Computed values

Within LAK on r2SCAN geometries, an O atom (bonded to 1 In and 2 Ga; 3.05 Å from the defect) at interstitial H (charge -1; as H on metal; nearest metals Zn at 1.7 Å, Zn at 1.8 Å, In at 3.1 Å, In at 3.4 Å and Zn at 3.7 Å) in low-density amorphous InGaZnO₄ (5.24 g/cm³) (remark: such values missed their lab check; a learned potential made the glass; the structure isn't a minimum in HSE06; usually not the lowest form at this charge; includes a lasting rearrangement of the glass) is found to have a quadrupole coupling C_Q of ¹⁷O of 4.77 MHz.